Cs$_2$NaCrF$_6$ (110) surface (space group Fm-3m, No. 225), 6.1 Å thick layer by HSE06 → surface energy per unit area 0.34 J m-2
B2 BeCu (110) surface, 15.1 Å thick layer by LDA (remark: doubtful: it includes the strain energy of another functional's geometry) → surface energy per unit area 2.20 J m-2